compound  system  method  remark  shortest bond from adsorbate Sn to surface Rh [angstrom]  shortest bond from adsorbate N to surface Rh [angstrom]  largest change in Sn-N bond length on adsorption [angstrom]  largest change in C-H bond length on adsorption [angstrom]
Sn(NMe2)4 adsorbed on bare Rh(111)  associative (non-dissociative) adsorption at 1.01 nm⁻²  r2SCAN+rVV10  partly dissociated, with a bond stretched by over 18%; at best metastable, as a reacted form is lower in r2SCAN+rVV10  2.71  2.07  0.407  0.018